First-principles data

## GdPdBi (F-43m, #216)
r²SCAN results
volume: 25.4 Å³/atom

## Mn2Fe2Al (I4/mmm)
r²SCAN results
formation energy: -0.05 eV/atom

## GdCuO2 (R-3m, #166)
PBE results
shear modulus: 32 GPa
Young's modulus: 88 GPa

## Bi2MnO3F3 (Cc, #9)
r²SCAN+rVV10 results
largest atomic moment: 3.17 μB
magnetisation: 0.00 T
lead of parallel spins over the best other order: -1 meV per magnetic atom

## KAgSe (P4/nmm, #129)
HSEsol results
formation energy: -0.78 eV/atom

## TaO2 (P21/c, #14), compare: mixture
PBE against the same mixture results
energy in PBE above the mixture of its competing phases: 44 meV per atom

## NiCo(TeO3)2 (P3, #143)
r²SCAN+U results
volume: 14.4 Å³/atom

## NaCaCd3Tl (P63mc, #186)
r²SCAN results
density: 6.58 g/cm³
cohesive energy: 1.65 eV/atom
states at Fermi level: 0.33 per eV per atom

## Mg5N2TeCl2 (I4/mmm)
r²SCAN+rVV10 results
magnetic moment: 0.00 μB/atom

## Hg2As3Br (C2/c, #15)
HSE06 results
calculated band gap: 1.46 eV

## ordered K0.4Na2.6Bi (Immm, #71)
r²SCAN+rVV10 results
density: 4.19 g/cm³
energy above competing phases: 8 meV/atom
cohesive energy: 1.97 eV/atom

## Rb2UHfSe6 (Fm-3m, #225)
HSE06 results
calculated band gap: 0.00 eV